{"compound": "CF2 on fluorinated wurtzite ZnO(10-10) with 11.9 F/nm²", "system": "non-dissociative adsorption, θ = 0.75 nm⁻²", "method": "r2SCAN+rVV10", "remark": "the surface is metastable, as it has a lower form; at best metastable, as a reacted form is lower in r2SCAN+rVV10; a bond of the surface opens", "deformation energy of the surface [eV]": 2.40, "adsorbate preparation energy [eV]": 0.31, "adsorbate-slab interaction energy, excluding deformation energies [eV]": -4.71, "nonlocal correlation contribution to the adsorption energy (dispersion) [eV]": -0.26, "ΔZPE_ads [eV]": 0.10, "top harmonic vibrational wavenumber of the adsorbate [cm-1]": 1075}
{"compound": "Cd + Cd system (two neutral atoms in free space)", "system": "lowest of the calculated electronic states", "method": "scalar-relativistic r2SCAN", "energy difference ΔE between the second-lowest and lowest electronic configurations found at a separation of 0.4 Å [eV]": 0.05, "energy difference ΔE between the second-lowest and lowest electronic configurations found at a separation of 0.5 Å [eV]": 0.43, "energy difference ΔE between the second-lowest and lowest electronic configurations found at a separation of 0.6 Å [eV]": 0.60, "energy difference ΔE between the second-lowest and lowest electronic configurations found at a separation of 0.7 Å [eV]": 0.92, "energy difference ΔE between the second-lowest and lowest electronic configurations found at a separation of 0.9 Å [eV]": 0.76, "energy difference ΔE between the second-lowest and lowest electronic configurations found at a separation of 1 Å [eV]": 0.08}
{"compound": "(22-45)[1-100] STGB in hcp Hf", "method": "RPBE", "remark": "not checked against measurements; may depend on the cell's size; the boundary is a wide layer", "W_sep [J/m^2]": 2.86}
{"compound": "methylated a-SiO2 slab modeling SiOCH, bearing 2.8 Si-CH3 groups and 1.4 OH groups per nm²", "system": "reaction C-H* + RuO4 → C-(RuO4·H)* at a full inhibitor layer of butyltrihydroxysilane (bound by Si(nBu)(OH)3 → SiC4H11O3* + H*; 2.8 per nm²), supercell area of 1.45 nm²", "method": "r2SCAN+rVV10", "remark": "an unconfirmed saddle; one patch of a glass that a learned potential made; the slab may have a lower form", "length of the reacting H–O bond in the transition-state structure [Å]": 1.11, "length of the reacting O–C bond in the transition-state structure [Å]": 2.14, "length of the reacting C–H bond in the transition-state structure [Å]": 1.51}
{"compound": "H-covered Ge(001) 2×1 with one B atom bonded to the first atom as its dimer partner", "system": "reaction H* + H* → H2(g) (recombinative desorption) at neighbouring atoms of two dimers in one row (Ge-H and Ge-H), B left uncapped by H, simulation cell 2.56 nm² in area", "method": "r2SCAN+rVV10", "zero-point correction to the activation barrier [eV]": -0.10, "ZPE(separated products) − ZPE(initial state) [eV]": -0.14}
{"compound": "interstitial H atom in the vicinity of the a-HfO2/a-InGaZn4O7 interface", "system": "on the a-InGaZn4O7 side, 6.4 Å from interface 2, bonds: 1 O at charge +1, 1 Ga at charge -1", "method": "HSE06", "remark": "one site in one model; one charge is only metastable; this method missed its lab check", "+1/0 trap level above the valence band edge of amorphous InGaZn4O7 [eV]": 5.51, "E_C − E_t (+1/0, a-InGaZn4O7) [eV]": -3.04, "+1/0 trap level above the valence band edge of amorphous HfO2 [eV]": 5.55, "E_C − E_t (+1/0, a-HfO2) [eV]": 0.01, "+1/-1 trap level above the valence band edge of amorphous InGaZn4O7 [eV]": 3.57, "E_C − E_t (+1/-1, a-InGaZn4O7) [eV]": -1.09}
{"compound": "gas-phase reaction e + C2F6 → C2F5 + F⁺ + 2e", "system": "parent molecule: hexafluoroethane", "method": "B2GP-PLYP-D3(BJ)//ωB97X-D3(BJ)", "remark": "this method's mean absolute error is over its lab check's limit", "thermodynamic threshold energy at 0 K [eV]": 22.61}
{"compound": "the gas-phase dissociation SiClBrI2 → SiClBrI + I", "method": "CCSD(T)//ωB97X-D3(BJ)", "remark": "not checked against measurements", "BDE at 0 K [eV]": 2.90}
{"compound": "low-density a-InGaZnO4 (ρ = 5.53 g/cm³)", "system": "In atom (neighbours O at 2.06, 2.08, 2.17 and 2.25 Å; H at 1.88 Å; nearest metal In at 3.09 Å; 1.88 Å from the defect) at an O vacancy holding one H (charge +1; as H on metal; the missing O was bonded to 2 In and 1 Ga; nearest metals In at 2.0 Å, In at 2.2 Å, Ga at 2.9 Å, Ga at 3.1 Å and Zn at 3.2 Å)", "method": "r2SCAN ΔSCF", "remark": "not checked against measurements; a learned potential made the glass; without the cell's charged background, about 0.2 eV higher per unit of positive charge", "In 3d core-level binding energy shift relative to the In average in the defect-free film [eV]": 0.15}
{"compound": "gas-phase negative ion formation via e⁻ + RuH2F2 → RuH2F + F⁻", "method": "PBE0-D3(BJ)//ωB97X-D3(BJ)", "remark": "not checked against measurements; a species has a lower, rearranged form", "thermodynamic threshold energy at 0 K [eV]": 1.59}
{"compound": "V_O near the a-SiO2/a-InGaZnO4 interface", "system": "6.4 angstroms inside the InGaZnO4 (amorphous) from interface 1", "method": "TASK", "remark": "one site in one model; a metastable level in HSE06; the glass itself may hold the carrier; a nearby site is lower; a lower state of another sort isn't counted; a lower structure may be missing; the same calculation in HSE06 missed its lab check", "+2/+1 trap level above the valence band edge of amorphous InGaZnO4 [eV]": 2.42}
{"compound": "reaction Rh(acac)(CO)2* → Rh(acac)(CO)* + CO* on Rh(211)", "system": "acac: acetylacetonate", "method": "harmonic transition-state theory on RPBE//rev-vdW-DF2", "log10(k_f/s⁻¹) at 200 °C": 12.3, "log10(k_f/s⁻¹) at 300 °C": 12.5, "log10(k_f/s⁻¹) at 400 °C": 12.6, "log10(k_rev/s⁻¹) at 300 °C, per site at unit coverages": 8.5, "common logarithm of the reaction probability per molecule striking the surface from the gas at 300 °C": 0.0}